Task: estimate the r²SCAN result for a Ga atom (bonded to 5 O; 3.72 Å from the defect) at interstitial H (charge -1; as H on metal; nearest metals Ga at 1.7 Å, Ga at 1.9 Å, Ga at 2.7 Å, Ga at 3.3 Å and Ga at 3.4 Å) in a-GaZnO (Ga:Zn = 5:1) (remark: not checked against measurements; a learned potential made the glass; usually not the lowest form at this charge; without the cell's charged background, about 0.2 eV higher per unit of positive charge; with the core hole its sign may differ).
Answer: Ga 1s BE shift (initial state only) vs. mean Ga BE of the defect-free film -0.21 eV and defect-induced initial-state shift in the Ga 1s binding energy of the same atom 0.02 eV